DFT results

compound	space group	case	functional	result
Nb2TiSi2	P4/mbm, no. 127	Ge-on-Si substitution (GeSi), 1 in every 12 substituted	HSE06	substitution energy 0.57 eV
Ti5WC4Si2	P3m1, no. 156	neutral Ti vacancy (VTi) (site 3 of 5), 48-site supercell	r²SCAN	average outward displacement of the defect's nearest neighbors 0.059 Å; maximum atomic displacement in the host lattice 0.140 Å
Cr15Sb	Cm, no. 8	intermediate pair	r²SCAN	DOS within ~0.4 eV of EF 0.878 states/eV per atom
(110) Ti2ZrHfN4 surface	P4mm, no. 99	6.6 Å thick film	HSE06	computed Eg 0.00 eV